Simulation summary

WPd4 (R-3m) / HSE06 / volume per atom: 15.0 Å³ per atom
PdAgAl2 (P4/mmm) / GGA-PBEsol (remark: without LO-TO splitting) / maximum zone-center phonon frequency (no LO-TO splitting): 307 1/cm